We ran LAK on r2SCAN geometries on an O atom (bonded to 1 In and 3 Zn at 1.96 to 2.15 Å) in amorphous mixed oxide of indium, gallium and zinc in the atomic proportions 5:1:6 (defect-free, quenched sample 4) (remark: such values missed their lab check; a learned potential made the glass) and found that its quadrupole coupling C_Q of ¹⁷O is -2.34 MHz.
When an O atom (bonded to 4 In; 2.79 Å from the defect) at interstitial H (charge +1; as a hydroxyl; nearest metals In at 2.6 Å, Zn at 2.6 Å, In at 2.6 Å, In at 2.6 Å and In at 2.7 Å) in amorphous mixed oxide of indium, gallium and zinc in the atomic proportions 5:1:3 is calculated with LAK on r2SCAN geometries (remark: such values missed their lab check; a learned potential made the glass), the quadrupole coupling C_Q of ¹⁷O is 1.67 MHz.
When an O atom (bonded to 2 Ga and 1 Zn; 3.61 Å from the defect) at an O vacancy (charge +2; the missing O was bonded to 1 In, 1 Ga and 1 Zn; nearest metals Zn at 1.7 Å, Ga at 2.0 Å, In at 2.3 Å, Ga at 2.6 Å and Ga at 2.8 Å) in amorphous mixed oxide of indium, gallium and zinc in the atomic proportions 1:3:2 is calculated with LAK on r2SCAN geometries (remark: such values missed their lab check; a learned potential made the glass), the quadrupole coupling C_Q of ¹⁷O is 3.95 MHz.
We ran DFT-r2SCAN on an O atom (bonded to 1 In, 2 Ga and 1 Zn; 2.70 Å from the defect) at interstitial H (charge -1; as H on metal; nearest metals Zn at 1.7 Å, In at 1.8 Å, Zn at 2.6 Å, Ga at 3.2 Å and Zn at 3.2 Å) in amorphous mixed oxide of indium, gallium and zinc in the atomic proportions 1:1:4 (remark: such values missed their lab check; a learned potential made the glass; usually not the lowest form at this charge) and found that its quadrupole coupling C_Q of ¹⁷O is 0.92 MHz and its field-gradient asymmetry η is 0.45.
We ran LAK on r2SCAN geometries on an O atom (bonded to 3 Ga at 1.85 to 1.96 Å) (the lower in coupling of 2 such) in non-crystalline Ga2O3 (defect-free, quenched sample 2) (remark: such values missed their lab check; a learned potential made the glass; the sign means little, as η is near 1) and found that its quadrupole coupling C_Q of ¹⁷O is 3.16 MHz.
We ran DFT-r2SCAN on an O atom (bonded to 1 In and 2 Ga; 3.95 Å from the defect) at interstitial H (charge +1; as a hydroxyl; nearest metals Zn at 2.5 Å, Ga at 2.5 Å, In at 2.6 Å, In at 3.4 Å and In at 3.4 Å) in amorphous InGaZnO4 (remark: such values missed their lab check; a learned potential made the glass) and found that its quadrupole coupling C_Q of ¹⁷O is 5.30 MHz and its field-gradient asymmetry η is 0.49.
When an O atom (neighbours Ga at 1.83 Å (which has 4 O), Zn at 2.02 Å (4 O), In at 2.22 Å (5 O), In at 2.41 Å (6 O); 3.08 Å from the defect) at an O vacancy (charge +2; the missing O was bonded to 2 In, 1 Ga and 1 Zn; nearest metals Zn at 2.1 Å, In at 2.5 Å, In at 2.5 Å, Ga at 2.7 Å and In at 3.5 Å) in amorphous mixed oxide of indium, gallium and zinc in the atomic proportions 3:1:1 is calculated with LAK on r2SCAN geometries (remark: such values missed their lab check; a learned potential made the glass; includes a lasting rearrangement of the glass), the quadrupole coupling C_Q of ¹⁷O is -3.54 MHz and the field-gradient asymmetry η is 0.58.
When an O atom (bonded to 3 Ga at 1.83 to 1.90 Å) in In-Ga-O in the amorphous phase (In:Ga at. ratio 1:5) (defect-free, quenched sample 2) is calculated with r2SCAN with semicore states (remark: such values missed their lab check; a learned potential made the glass), the quadrupole coupling C_Q of ¹⁷O is 5.67 MHz.